First-principles data

Crystal & Method & Work of separation [J/m²] & Shortest distance across [Å] & Interface dipole [eV] \\
\hline
HgCdTe2(112) [zincblende (110)] on BaAgSb(10-12) & r2SCAN+rVV10 & 0.861 & 2.63 & 1.09 \\